Simulation summary

With r²SCAN, we obtain for an As_{i} center in cubic diamond (C) (+1 charge state with 2 unpaired e⁻) a minimum arsenic–carbon separation r_min of 1.71 Å, an As–C stretching force constant for the nearest C atom of 36.2 eV/Å², an interatomic distance r(As–C) to the 2nd through 3rd closest C atoms of 1.76 Å, an As–C stretching force constant for the 2nd to 3rd nearest C atoms of 30.4 eV/Å², an As–C distance (4th nearest C atom) of 1.79 Å and a spring constant along the line from arsenic to the 4th closest carbon atom of 26.5 eV/Å².
Calculations on As on Si's site in 4H-SiC (P63mc) (4H polytype, quasi-cubic (k) Si site, charge +1) with HSE yield an As–C interatomic distance (4 closest C neighbours) of 1.91 Å and an As–C bond-stretching force constant (4 nearest C neighbours) of 11.9 eV/Å².